DFT results

With DD-PBE0 on HSE06 geometries, we obtain for the (Mg_Ga + Cd_Ga) complex in wurtzite gallium nitride [P6₃mc, No. 186] (charge -1, spin 1/2, about Cs symmetry, nucleus: Ga with 4 N at 1.91 to 1.95 Å, 1.91 Å from the atom with the most spin, mean of 2 alike) a quadrupole coupling eQVzz/h of ⁶⁹Ga of 8.34 MHz and a net spin on the atom (in its Voronoi cell) of -0.005 electrons.